First-principles data

1. Al2O3 on (0001) Al0.25Ga0.75N, O atom (bonded to 3 Al at 1.71 to 1.83 Å; 4.4 Å from the defect's centre; 5.0 Å into the amorphous Al2O3 from the interface at the Ga face (0001) of Al0.25Ga0.75N) at an O vacancy (charge +2; 3.6 Å into the amorphous Al2O3 from the interface at the Ga face (0001) of Al0.25Ga0.75N) in a stack: HSE06 ΔSCF (remark: atoms' shifts narrowly missed their lab check; one small model of the interface; the glass has partly ordered; includes a wider rearrangement of the stack) ΔEB(O 1s) referenced to the average line position inside the a-Al2O3 layer without the defect 0.20 eV
2. a-Al2O3/a-InGaZnO4 stack, O atom (bonded to 1 Fe at 1.81 Å, 1 Al at 1.88 Å and 1 Ga at 2.08 Å; bonded to the added Fe; 0.7 Å into the amorphous InGaZnO4 from the interface) at Fe on Ga's site with added H (charge +1; spin moment 5 μB; 1.6 Å into the amorphous InGaZnO4 from the interface) in a stack: r2SCAN ΔSCF on HSE06 geometries (remark: atoms' shifts narrowly missed their lab check; one small model of the interface; the mean of any spin-split line) ΔEB(O 1s) referenced to the average line position inside the a-InGaZnO4 layer without the defect -0.19 eV
3. amorphous In-Ga-Zn oxide (In:Ga:Zn = 4:1:1), O atom (neighbours Ga at 1.83 Å (which has 4 O), In at 2.15 Å (4 O), In at 2.15 Å (5 O); 2.47 Å from the defect) at interstitial H (charge -1; as H on metal; nearest metals In at 1.9 Å, In at 2.0 Å, In at 2.7 Å, In at 2.9 Å and In at 3.5 Å): r2SCAN ΔSCF (remark: not checked against measurements; a learned potential made the glass; usually not the lowest form at this charge; without the cell's charged background, about 0.2 eV higher per unit of positive charge) O 1s core-level binding energy shift relative to the O average in the defect-free film -0.09 eV
4. In-Zn-O in the amorphous phase (In:Zn at. ratio 1:3), O atom (of a hydroxyl; neighbours Zn at 1.99 Å (which has 4 O), In at 2.22 Å (4 O), Zn at 2.42 Å (5 O); H at 0.978 Å; 0.98 Å from the defect) at interstitial H (charge -1; as a hydroxyl; nearest metals Zn at 2.5 Å, In at 2.5 Å, Zn at 2.6 Å, In at 2.7 Å and Zn at 2.7 Å): r2SCAN ΔSCF (remark: a learned potential made the glass; it may ionize in a larger cell; metals trap two of the electrons, and in HSE06 such forms are almost never as stable as charge +1; without the cell's charged background, about 0.2 eV higher per unit of positive charge) O 1s core-level binding energy shift relative to the O average in the defect-free film 0.34 eV
5. zircon-type ZrSiO4, P on the Si site paired with a Zr vacancy, charge -1, atom: O with 1 O at 1.49 Å and 1 Si at 1.70 Å, 1.9 Å from the defect: PBEsol ΔSCF on r2SCAN geometries (remark: such values missed their lab check; less sure, as charge may have moved towards the hole) ΔEB(O 1s) relative to the perfect crystal 1.55 eV
6. hydroxylated α-cristobalite SiO2(101) (single silanols, 4.9 OH/nm²), O atom (bonded to C and Zr; accepting an H bond from O; one of 4 alike) of intact adsorbed Zr(OEt)4, surface concentration Γ = 0.61 nm⁻²: HSE06 ΔSCF on r2SCAN+rVV10 geometries (remark: not checked against measurements) core-level O 1s binding-energy shift (relative to O bonded to C and Zr in gaseous Zr(OEt)4) 0.01 eV
7. amorphous In2O3, O atom (of a hydroxyl; neighbours In at 2.16 Å (which has 6 O), In at 2.19 Å (5 O), In at 2.63 Å (6 O); H at 0.978 Å; 0.98 Å from the defect) at two interstitial H from a split H2 (charge 0; as one H on metal and a hydroxyl; the metals nearest to either H are In at 1.9 Å, In at 2.1 Å, In at 2.6 Å, In at 2.6 Å and In at 3.1 Å): HSE06 ΔSCF on r2SCAN geometries (remark: a learned potential made the glass; includes a lasting rearrangement of the glass) O 1s core-level binding energy shift relative to the O average in the defect-free film 1.35 eV
8. beta-Ga2O3, Ti on the Ga site paired with Zn on the Ga site, charge 0, on the Ga site with 6 O at 1.94 to 2.07 Å, atom: O with 1 Ti at 1.82 Å, 1 Ga at 1.85 Å and 1 Zn at 2.14 Å, 1.8 Å from the defect: HSE06 ΔSCF on r2SCAN geometries (remark: such values missed their lab check) O 1s BE shift referenced to the same crystallographic site in the pristine host 0.15 eV, O 1s XPS chemical shift vs. the mean of all oxygen sites in the defect-free crystal -0.08 eV
9. Ga-Zn-O in the amorphous phase (Ga:Zn at. ratio 1:5), O atom (neighbours Zn at 1.92 Å (which has 3 O), Zn at 1.99 Å (4 O), Zn at 2.00 Å (4 O), Zn at 2.06 Å (3 O); 2.91 Å from the defect) at an O vacancy holding two H (charge 0; as two H on metals; the missing O was bonded to 2 Ga and 1 Zn; nearest metals Ga at 1.8 Å, Zn at 2.0 Å, Ga at 2.8 Å, Zn at 3.2 Å and Zn at 3.3 Å): HSE06 ΔSCF on r2SCAN geometries (remark: not checked against measurements; a learned potential made the glass; includes a lasting rearrangement of the glass) O 1s core-level binding energy shift relative to the O average in the defect-free film 0.65 eV
10. Al2O3 on arsenic-terminated (001) In0.5Ga0.5As, O atom (bonded to 3 Al at 1.77 to 1.87 Å; 2.7 Å from the defect's centre; 2.2 Å into the amorphous Al2O3 from the interface) at an O vacancy with added F (charge +1; 0.9 Å into the amorphous Al2O3 from the interface) in a stack: PBEsol ΔSCF on HSE06 geometries (remark: atoms' shifts narrowly missed their lab check; one small model of the interface; the alloy is an ordered stand-in) ΔEB(O 1s) referenced to the average line position inside the a-Al2O3 layer without the defect 0.81 eV, ΔE_init(O 1s) relative to the mean binding energy inside defect-free a-Al2O3 1.13 eV, final-state term in ΔEB(O 1s), taking the interior mean of the defect-free amorphous Al2O3 as zero -0.32 eV
11. In-Ga-O in the amorphous phase (In:Ga at. ratio 1:1), O atom (of a hydroxyl; neighbours Ga at 2.06 Å (which has 5 O), In at 2.24 Å (4 O), In at 2.30 Å (5 O); H at 0.977 Å; 0.98 Å from the defect) at interstitial H (charge -1; as a hydroxyl; nearest metals Ga at 2.6 Å, In at 2.7 Å, In at 2.9 Å, In at 2.9 Å and Ga at 2.9 Å): HSE06 ΔSCF on r2SCAN geometries (remark: a learned potential made the glass; metals trap two of the electrons, and in HSE06 such forms are almost never as stable as charge +1; without the cell's charged background, about 0.2 eV higher per unit of positive charge) O 1s core-level binding energy shift relative to the O average in the defect-free film 1.20 eV
12. TiN(111), with a full layer of NH in the places of the next N, O atom (bonded to Ru; accepting an H bond from N; one of 2 alike) of intact adsorbed RuO4, coverage 1.08 per nm²: r2SCAN ΔSCF on r2SCAN+rVV10 geometries (remark: not checked against measurements; an idealized termination; a bond of the surface opens) ΔBE(O 1s) vs. O bonded to Ru in RuO4(g) (adsorbate-free surface work function Φ added) -7.45 eV, O 1s BE shift, initial-state part (adsorbate-free surface WF added, reference: O bonded to Ru in gas-phase RuO4) -3.79 eV, O 1s BE shift due to final-state effects, referenced to O bound to Ru in RuO4 vapor (WF of the adsorbate-free surface added to the BE) -3.66 eV